Formula	Space group	Functional	Remark	Enthalpy of mixing ΔH_mix from the Amm2 end members FeCo5Pt4 and FeMn5Pt4 [meV per atom]
FeMn2Co3Pt4	Amm2, #38	r2SCAN meta-GGA	doubtful: the cell and its end members may not have kept one structure	-79.96